Computed values

Task: estimate the r2SCAN result for Ga2Al3P3Se3 (space group Pmm2).
Answer: electron band mass 0.40 m_e

Task: estimate the r2SCAN+rVV10 result for CdSn2O2Cl2 (space group C2/m).
Answer: electron band mass 0.48 m_e